Simulation summary

Compound & System & Theory & Effective coordination number (ECN) of O & Average bond distance of O to its bonded neighbors [Å] \\
\hline
rock-salt ZnO co-doped with 4.17 at.% Na and 4.17 at.% B (cation basis) & stress-free, Zn$_{44}$Na$_2$B$_2$O$_{48}$ SQS supercell, one configuration & r2SCAN+rVV10 & 5.1 & 2.023 \\
Hf$_{0.5}$Zr$_{0.5}$O$_2$ (polar orthorhombic Pca2₁) doped with Sr on 6.25% of the cation sublattice and charge-balanced by vacancies on 3.12% of O sites & on a (111) polar-phase template at -2% epitaxial strain, in its own energetically favored orientation, one Hf$_{15}$Zr$_{15}$Sr$_2$O$_{62}$ quasirandom configuration & r2SCAN+rVV10 & 3.3 & 2.121 \\
antipolar orthorhombic (Pbca) HfO2 with Y on 6.25% of the cation sites and V on 6.25% of the cation sites & stress-free, one quasi-random Hf28Y2V2O64 cell & r2SCAN+rVV10 & 3.3 & 2.113 \\
antipolar orthorhombic (Pbca) Hf0.5Zr0.5O2 with Ca on 6.25% of the cation sites and compensating vacancies on 3.12% of the O sites & clamped to the polar phase's (001) plane at -2% biaxial strain, in its own lowest orientation, one quasi-random Hf15Zr15Ca2O62 cell & r2SCAN+rVV10 & 3.4 & 2.136 \\